Computed values

cubic ordered Ga0.75Al0.25P in P-43m, no. 215, Ta_Al defect, ordered alloy by r²SCAN (remark: this charge state isn't settled) => net atomic charge of Ta from Bader analysis, defect charge state -1 1.33 e